compound  symmetry  case  functional  remark  result
tetragonal rutile SnO2  -  -  WC  doubtful: the gap is so narrow that the bands may be inverted  hole eff. mass (directional harmonic avg.) 1.471 m_0
SrAg2GeS4  Pmn21, #31  -1.5% biaxial strain in the (100) plane  DFT-r2SCAN  -  hole eff. mass (directional harmonic avg.) 0.838 m_0; E_strained − E_unstrained 1.478 meV atom⁻¹; avg. in-plane stress (+ = tension) -0.611 GPa
C10H11NTe  P-1  -  r2SCAN+D3(BJ)  -  hole eff. mass (directional harmonic avg.) 3.209 m_0
Si2CN4  Aea2, #41  +0.5% uniaxial strain along [010]  DFT-PBEsol  doubtful  hole eff. mass (directional harmonic avg.) 2.138 m_0
SrHOF  P63mc, #186  -  MVS  doubtful  hole eff. mass (directional harmonic avg.) 7.271 m_0
LaSiNbO6  P-31c, #163  -  DFT-PBEsol  doubtful  hole eff. mass (directional harmonic avg.) 1.212 m_0
bismuthinite (Bi2S3)  Pnma  -1% uniaxial strain along [001]  r2SCAN+D3(BJ)  -  hole eff. mass (directional harmonic avg.) 2.167 m_0; E_strained − E_unstrained 0.480 meV atom⁻¹; applied uniaxial stress (σ > 0 for tension) -0.584 GPa
zinc gallium oxide (ZnGa2O4)  Cmcm, #63  -  DFT-PBEsol  -  hole eff. mass (directional harmonic avg.) 1.387 m_0; median optical transition energy E_med 8.599 eV
Cs4RbAuO2Te  P4/mmm, #123  on the lattice of Cs4RbAuO2Se  DFT-HSE06  doubtful  hole eff. mass (directional harmonic avg.) 1.709 m_0
C34H20F4O2  P-1  -  rev-vdW-DF2  doubtful  hole eff. mass (directional harmonic avg.) 2.177 m_0
Cs2AgBiBr6 double perovskite  -  at 3 GPa  DFT (LDA)  -  hole eff. mass (directional harmonic avg.) 0.269 m_0
Li3VS3Te  R3m, #160  -  DFT-PBEsol  -  hole eff. mass (directional harmonic avg.) 1.530 m_0; G_VRH 4.81 GPa; E_Hill 12.65 GPa; C11 20.07 GPa; C12 7.48 GPa